Computed values

HSE gives C13H9NO2 (No. 4) a calculated least direct gap of 3.60 eV and a calculated band gap with spin-orbit coupling of 3.60 eV. HSE predicts that RbYS4 (No. 125) has a calculated least direct gap of 2.43 eV and a calculated band gap with spin-orbit coupling of 2.02 eV. HSE predicts that C8H8S4 (No. 14) has a calculated least direct gap of 2.64 eV and a calculated band gap with spin-orbit coupling of 2.64 eV. HSE gives AgCuHfSe3 (No. 63) a calculated least direct gap of 1.05 eV, a calculated band gap with spin-orbit coupling of 0.99 eV and a calculated least direct gap with spin-orbit coupling of 1.01 eV. HSE gives Cs3VBr7 (No. 127) a calculated least direct gap of 1.49 eV. HSE predicts that VCl3·6H2O (No. 14) has a calculated least direct gap of 3.45 eV. HSE gives α-sodium cobalt phosphate a calculated least direct gap of 4.96 eV. HSE predicts that HgCdGeSe4 (No. 82) has a calculated least direct gap of 1.60 eV, a calculated band gap with spin-orbit coupling of 1.46 eV and a calculated least direct gap with spin-orbit coupling of 1.46 eV. HSE predicts that C8H15AlN4O8P2 (No. 2) has a calculated least direct gap of 5.77 eV and a calculated band gap with spin-orbit coupling of 5.78 eV. HSE predicts that CaS2O6 (No. 146) has a calculated least direct gap of 7.44 eV and a calculated band gap with spin-orbit coupling of 7.17 eV. HSE gives ordered K0.625Na0.375Cl (No. 166) a calculated least direct gap of 6.48 eV and a calculated band gap with spin-orbit coupling of 6.44 eV. HSE predicts that Ca3PI3 (No. 214) has a calculated least direct gap of 2.90 eV, a calculated band gap with spin-orbit coupling of 2.82 eV and a calculated least direct gap with spin-orbit coupling of 2.82 eV. HSE gives ReP2H8Br6 (No. 225) a calculated least direct gap of 2.91 eV. r²SCAN predicts that FrBePO4 (No. 62) has a calculated least direct gap of 5.59 eV, a calculated band gap with spin-orbit coupling of 5.60 eV and a calculated least direct gap with spin-orbit coupling of 5.60 eV. r2SCAN+U gives copper(II) selenite (No. 61) a calculated least direct gap of 1.89 eV. HSE predicts that C14H15NO2S (No. 2) has a calculated least direct gap of 5.14 eV and a calculated band gap with spin-orbit coupling of 5.09 eV.